Crystal	Symmetry	Functional	Hole mass (harmonic mean over directions) [m_e]
cubic IrZnNaH6	#216	PBEsol	0.659
tetragonal HfBaN2	#122	mBEEF	0.786